Calculated properties

formula; symmetry; method; remark; result
C8H20N10Ni; P21/c, no. 14; r2SCAN+rVV10 shifted to the HSE06 gap; -; "onset of direct absorption at 1 per μm 4.67 eV; calculated onset above band gap 0.05 eV; onset of direct absorption at 10 per μm 5.71 eV; direct absorption at 589 nm 0.00 per μm; efficiency of an ideal solar cell 0.5 μm thick by direct absorption 0.0 %"
CuPuF6; P-1, no. 2; r2SCAN; -; "nearest neighbours (Cu–F) 1.92 Å; nearest neighbours (Pu–F) 2.11 Å"
Zr6In2H; Fm-3m, no. 225; r2SCAN; -; "interband ε2 (0.5 eV) 71; interband ε2 (0.75 eV) 61; interband ε2 (1 eV) 47; interband ε2 (1.25 eV) 38; interband ε2 (1.5 eV) 28; interband ε2 (2 eV) 20"
C4H6O6; P-1, no. 2; r2SCAN+rVV10; -; bulk modulus 28 GPa
NbMnRuSn; F-43m, no. 216; r2SCAN; -; "absorption of a small sphere in water (400 to 700 nm) 9.2 μm²/μm³; absorption of a small sphere in water (700 to 1350 nm) 4.8 μm²/μm³"
BaC2O4; P-1, no. 2; r2SCAN; -; "elastic constant (C11) 65.6 GPa; elastic constant (C12) 45.6 GPa; elastic constant (C13) 36.0 GPa; elastic constant (C22) 93.0 GPa; elastic constant (C23) 56.1 GPa; elastic constant (C33) 55.2 GPa"
Sc6SnS4; Cmcm, no. 63; r2SCAN; metallic, and in good metals electrons carry most of the heat; "bulk over shear modulus 2.18; longitudinal sound speed 6.13 km/s; transverse sound speed 3.27 km/s; mean sound speed 3.65 km/s; Debye temperature 404 K; minimum lattice thermal conductivity 0.97 W/(m K)"
TiRuIrAl; F-43m; r2SCAN shifted to the HSE06 gap; -; "refractive index at long wavelengths 5.03; electronic permittivity 25.3; refractive index at 589 nm 5.78; onset of direct absorption at 1 per μm 1.01 eV; calculated onset above band gap 0.07 eV; onset of direct absorption at 10 per μm 1.43 eV"
TlCe(CO3)2; C2/c, no. 15; r2SCAN+U; -; volume 15 Å³ per atom
Ti2CoCu; P4/mmm, no. 123; r2SCAN; -; states at the Fermi level 0.51 per eV per atom
NbCo4Al5; P4/mmm, no. 123; r2SCAN; -; resistivity times mean free path along worst axis 19.0 ×10⁻¹⁶ Ω m²
C11H16O3; C2221, no. 20; r2SCAN+rVV10 shifted to the HSE06 gap; -; "onset of direct absorption at 1 per μm 7.70 eV; calculated onset above band gap 0.03 eV; onset of direct absorption at 10 per μm 8.33 eV; direct absorption at 589 nm 0.00 per μm; efficiency of an ideal solar cell 0.5 μm thick by direct absorption 0.0 %"